DFT results

the elementary step CH2CN* + * → CHCN* + H* on Ni(111) was studied in rev-vdW-DF2, where its C-H distance in the transition state (breaking bond) equals 1.65 Å, its magnitude of the transition state's imaginary frequency (rigid slab) equals 870 cm-1, its net Bader charge on the adsorbate in the transition state equals -0.75 e and its zero-point correction to the forward barrier equals -0.14 eV. An O atom (bonded to 2 In and 2 Zn; 3.25 Å from the defect) at an O vacancy (charge 0; the missing O was bonded to 1 In and 3 Zn; nearest metals Zn at 1.6 Å, In at 1.7 Å, Zn at 1.8 Å, Zn at 2.8 Å and Zn at 3.3 Å) in amorphous form of InGaZnO4 was studied in LAK on r2SCAN geometries (remark: such values missed their lab check; a learned potential made the glass; includes a lasting rearrangement of the glass), where its quadrupole coupling C_Q of ¹⁷O equals -2.57 MHz. Within DD-PBE0 on HSE06 geometries, the N–C complex (N_O–C_O) in α-quartz SiO2 in P3221 (charge 0, spin 1/2, about C1 symmetry, nucleus: Si with 3 O at 1.62 to 1.64 Å and 1 C at 1.86 Å, 1.86 Å from the atom with the most spin) is found to have a net spin on the atom (in its Voronoi cell) of 0.019 electrons. Sb incorporated on the Al sublattice (Sb_Al) in B3 AlP (N_defect = 1E+20 cm-3, zero defect charge) was studied in PBEsol (partly with r2SCAN force constants) + T-matrix and Boltzmann transport (remark: the same calculation in r2SCAN missed its lab check; from a small supercell, whose images affect the defect strongly; the force constants are rough), where its reduction of the lattice thermal conductivity at 300 K equals 68 % and its added thermal resistivity at 300 K equals 26 m K/kW. Within GGA-PBEsol, wurtzite GaN with Sc on 16.7% of the cation sites, with the dopants confined to every second basal plane (stress-free, Ga40Sc8N48 cell, lowest unconstrained path found for polarization reversal in 48 formula units) (remark: not checked against measurements) is found to have a switching barrier of 95.7 meV per formula unit. The F interstitial (F_i) in InAs (q = -1) was studied in r2SCAN meta-GGA, where its distance from F to In (the nearest In) equals 2.43 Å, its distance from F to In (the 2nd to 4th nearest In) equals 2.45 Å and its distance from F to As (the 6 nearest As) equals 3.15 Å. Within r2SCAN ΔSCF on r2SCAN+rVV10 geometries, a surface Ru atom (bonded to 6 Al and 4 Ru, and to 2 Si of the adsorbate; 0.1 Å above the adsorbate-free surface's top heavy atom) beside reacted Si2Cl6 (split into Cl3Si2 (on Ru) and 3 × Cl (on Al and Ru)) on bare RuAl(110) (coverage 1.00 per nm²) (remark: its lab check passed, but had no case like this; other products may be lower) is found to have a core-level Ru 3d5/2 binding-energy shift (relative to the substrate's own line) of 0.69 eV, an initial-state part of the Ru 3d5/2 shift (relative to the substrate's own line) of 0.48 eV and a final-state (screening) part of the Ru 3d5/2 shift (relative to the substrate's own line) of 0.21 eV. Within r2SCAN+rVV10, the (010) surface of monoclinic (P21/c) Hf0.5Zr0.5O2 (with water at a chemical potential of -1.0 eV from a free molecule's energy at 0 K, lowest termination found) (remark: this method missed its lab check) is found to have a surface energy of 1.04 J/m². an O vacancy near the interface of Al2O3 on GaN(0001) (1.1 Å into the amorphous Al2O3 from interface 2, the N face, (000-1), of GaN against Al2O3, at a site bonded to 3 Al) was studied in HSE06 hybrid DFT (remark: one site in one model), where its net spin moment (charge state +1) equals 1 μB, its shortest distance across the vacancy, Al-Al (charge state +1) equals 3.10 Å and its largest Hirshfeld spin of one atom, on Al (charge state +1) equals 0.27 μB. Mo migration by the interstitial mechanism in monoclinic HfO2 in P21/c (path: the lowest for long-range travel along one line, charge +2) was studied in HSE06 hybrid DFT (remark: a rival form or path lies close; not checked against measurements), where its migration volume (positive if pressure raises the barrier) equals 9.7 Å³. interstitial H at the coincidence interface of Al-terminated θ-CuAl2(001) with TiN(001) (one solute atom per 0.72 nm², with TiN strained 0.3% and 0.3% to fit a 1:4 surface-cell match at 0° rotation) was studied in r2SCAN meta-GGA (remark: not checked against measurements; an idealized interface, with no sites tried inside the TiN), where its free-surface segregation energy from an interstitial site in bulk CuAl2 (negative if bound) (solute on the TiN fracture surface) equals -0.20 eV. Within r2SCAN meta-GGA, Ir impurity in Al3Sc in Pm-3m (chemical-potential range limited by precipitation of the pure elements or by vacancies forming spontaneously, without other compounds as competing phases) (remark: this method missed its lab check) is found to have an equilibrium activation energy of diffusion by Al vacancies, from its most stable site (Al-rich) of 3.51 eV and an equilibrium activation energy of diffusion by Al vacancies, from its most stable site (Sc-rich) of 2.85 eV. Within r2SCAN with half a core hole, a hydroxyl's O at interstitial H (charge +1) in amorphous In-Ga-O with In:Ga = 3:1 (remark: such values missed their lab check; a learned potential made the glass; some sites aren't minima in HSE06; some sites include a lasting rearrangement of the glass) is found to have a shift of the onset of the O K-edge absorption (relative to the same atom without the defect, mean over 16 sites) of 2.08 eV, a shift of the onset of the O K-edge absorption (relative to the same atom without the defect, lowest of 16 sites) of 1.15 eV, a shift of the onset of the O K-edge absorption (relative to the same atom without the defect, highest of 16 sites) of 2.45 eV, a scatter (1σ) of the shift of the onset of the O K-edge absorption (over 16 sites) of 0.32 eV, a shift of the onset of the O K-edge absorption (relative to the same atom without the defect, mean over the 4 sites where it's bonded to 2 In and 1 Ga) of 2.04 eV and a shift of the onset of the O K-edge absorption (relative to the same atom without the defect, mean over the 9 sites where it's bonded to 3 In) of 2.05 eV. Within rev-vdW-DF2, a 6-atom Mo cluster on bare Si0.5Ge0.5(100), with buckled dimers (p(2×2)) (no chemical reaction with the support) (remark: the same calculation in r2SCAN+rVV10 missed its lab check; may include a change of the surface itself; an atom lies within the surface; a larger cell may hold a lower, longer shape; rests on an intact structure that is metastable against reacting with the surface; the flat form isn't level) is found to have an energy of the heaped or upright form less the flat-lying form of -1.64 eV. An In atom (with a share of the trapped electrons; neighbours O at 2.06, 2.15, 2.30 and 2.40 Å; H at 1.75 Å; nearest metal Ga at 3.24 Å; 1.75 Å from the defect) at an O vacancy holding one H (charge -1; as H on metal; the missing O was bonded to 3 In; nearest metals Ga at 1.6 Å, In at 2.1 Å, In at 2.1 Å, In at 2.2 Å and In at 3.9 Å) in amorphous In-Ga-Zn oxide (In:Ga:Zn = 10:1:1) was studied in LAK ΔSCF on r2SCAN geometries (remark: not checked against measurements; a learned potential made the glass; it may ionize in a larger cell; metals trap two of the electrons, and in HSE06 such forms are almost never as stable as charge +1; without the cell's charged background, about 0.2 eV higher per unit of positive charge), where its core-level In 3d binding-energy shift (relative to its element's mean in the defect-free film) equals -0.06 eV. one K atom on a free-standing pristine NbS2 monolayer with the trigonal prismatic 1H structure (transition state for permeation through the layer) was studied in rev-vdW-DF2, where its distance from the sheet's mid-plane equals 0.39 Å, its Bader charge of K equals 0.68 e, its Hirshfeld moment of K equals 0.00 μB, its net spin moment equals 0 μB, its shortest K-S distance equals 2.69 Å and its shortest K-Nb distance equals 3.08 Å. the AlH(CH2)(CH3) + CH4 abstraction channel of the gas-phase AlH(CH3)2 + CH3 reaction was studied in PW6B95-D3(BJ)//ωB97X-D3(BJ), where its reaction enthalpy at 298 K equals -30.4 kJ/mol. Within r2SCAN meta-GGA, interstitial-type O defect in an electrode/dielectric/electrode stack of TiN(001) and amorphous SiO2 with 1.7 more O per square nanometre (distance 6.3 Å to the electrode's outermost atomic plane, interface 1, in the a-SiO2 layer, 8.6×10¹³ cm⁻²) (remark: one site in one model; a lone defect's would differ; only one void was searched; not checked against measurements) is found to have a formation energy at the electrode's Fermi level (against O2 molecules) of 0.56 eV. the gas-phase dissociative electron attachment e⁻ + Ga(EtCp)Me2 → Ga(EtCp)Me⁻ (rearranged) + CH3 was studied in B2GP-PLYP-D3(BJ)//ωB97X-D3(BJ) (remark: not checked against measurements), where its thermochemical threshold energy at 0 K equals 1.48 eV. Within r2SCAN on r2SCAN+rVV10 geometries, a surface Mo atom (bonded to 10 Mo, and to C and O of the adsorbate; 0.1 Å above the adsorbate-free surface's top heavy atom; one of 6 alike) beside the adsorbed product of the step W(CO)6 → W(CO)5* + CO* on bare (110)-oriented molybdenum surface (at a coverage of 0.89/nm²) (remark: the product may have lower forms) is found to have a Bader charge of Mo (ground state) of 0.29 e, a Bader charge of Mo (with the core hole, counting its charge) of -0.16 e and a range of the initial-state Mo 3d5/2 shifts over the like atoms (highest less lowest) of 0.33 eV. Within binary-encounter-Bethe (BEB) theory on Hartree-Fock orbitals with an ωB97M-V threshold, gaseous IrCl (name: iridium monochloride) (remark: not checked against measurements; its ionization threshold is unsure; Hartree-Fock's electronic state may differ from DFT's) is found to have a total electron-impact ionization cross section at 10 eV of 0.0652 Å², a total electron-impact ionization cross section at 12 eV of 0.632 Å², a total electron-impact ionization cross section at 15 eV of 1.99 Å², a total electron-impact ionization cross section at 20 eV of 4.29 Å², a total electron-impact ionization cross section at 30 eV of 7.05 Å² and a total electron-impact ionization cross section at 50 eV of 9.10 Å². Argon trapped by the aluminum vacancy in CuAl2 in I4/mcm was studied in PBEsol on rescaled r2SCAN geometries (remark: not checked against measurements; the small cell strains the interstitial, raising its energy), where its log10 of the vacancies per host atom needed to trap half of the Ar (100 °C) equals -37.6, its log10 of the vacancies per host atom needed to trap half of the Ar (400 °C) equals -21.0 and its log10 of the vacancies per host atom needed to trap half of the Ar (800 °C) equals -13.3. Within optB88-vdW//rev-vdW-DF2, the elementary step hfac* → CF2C(O)CHC(CF3)O* + F* over Ru(0001) (hfac: hexafluoroacetylacetonate) (remark: the same calculation in rev-vdW-DF2 missed its lab check) is found to have an activation barrier from the adsorbed reactant of 0.65 eV. Within HSE06 on r2SCAN geometries, Zn-doped InAs (F-43m, 5.6×10²⁰ cm⁻³, 3.12% of In sites substituted) (ordered neutral dopants, r2SCAN+rVV10 lattice parameters of the pristine host, spin-orbit coupling neglected) (remark: not checked against measurements) is found to have a shift of the valence band edge on doping (aligned at the host's cores) of 0.066 eV, a spectral weight kept by the valence band edge of 99 %, a share of the valence band edge on Zn of 1.0 %, a shift of the conduction band edge on doping (aligned at the host's cores) of 0.055 eV, a spectral weight kept by the conduction band edge of 100 % and a share of the conduction band edge on Zn of 1.3 %.